pyrochlore cadmium pyroantimonate, under biaxial strain of -3% in the (001) plane, other dimensions fixed | PET-OMat-S+D3(BJ) (machine-learned potential) | strain energy: 28.57 meV atom⁻¹ | mean in-plane stress σ∥ (positive = tensile): -12.90 GPa
ReO3-type tungsten trioxide, +1% biaxial strain parallel to (001) | DFT-PBE | strain energy: 5.344 meV atom⁻¹ | mean in-plane stress σ∥ (positive = tensile): 6.049 GPa
Pb2Se2VO8Cl in P2_1, applied [010]–[100] shear of +1.5% | DFT (r2SCAN) | strain energy: 0.362 meV atom⁻¹ | shear stress: 0.466 GPa
Zn2SeTe in P3m1, applied [11-20]–[1-100] shear of +4.5% | PET-OMAD-S (machine-learned potential) | strain energy: 3.949 meV atom⁻¹ | shear stress: 1.110 GPa
AlGa3Sb4 in P-43m, -3.6% biaxial strain parallel to (110) | DFT-PBE | strain energy: 25.48 meV atom⁻¹ | mean in-plane stress σ∥ (positive = tensile): -3.720 GPa
B7N6P in I-4m2, +1.5% biaxial strain parallel to (001) | PET-OMAD-S (machine-learned potential) | strain energy: 5.672 meV atom⁻¹ | mean in-plane stress σ∥ (positive = tensile): 9.095 GPa
Al4Se3S in P3m1, under biaxial strain of +3% in the (0001) plane, other dimensions fixed | PET-OMAD-S+D3(BJ) (machine-learned potential) | strain energy: 14.92 meV atom⁻¹ | mean in-plane stress σ∥ (positive = tensile): 3.302 GPa
zinc-blende InAs in F-43m, +2% uniaxial strain along [001] | DFT (r2SCAN) | strain energy: 1.825 meV atom⁻¹ | uniaxial tensile stress (negative in compression): 1.042 GPa
Li3Mg3Ag2 in Amm2, +2% biaxial strain in the (001) plane | PET-OMat-S (machine-learned potential) | strain energy: 2.220 meV atom⁻¹ | mean in-plane stress σ∥ (positive = tensile): 1.017 GPa
GeSiO4 in P2_1/c, +1.5% [001] uniaxial strain | rigid-ion Morse (force field) | strain energy: 2.153 meV atom⁻¹ | uniaxial tensile stress (negative in compression): 5.184 GPa
Ru11Rh in Amm2, under biaxial strain of +2.4% in the (010) plane, other dimensions fixed | PET-OMat-S (machine-learned potential) | strain energy: 34.23 meV atom⁻¹ | mean in-plane stress σ∥ (positive = tensile): 15.48 GPa
Ce2NiSi3 in P-6m2, +1.5% [11-20] uniaxial strain | DFT-PBEsol | strain energy: 1.560 meV atom⁻¹ | uniaxial tensile stress (negative in compression): 1.956 GPa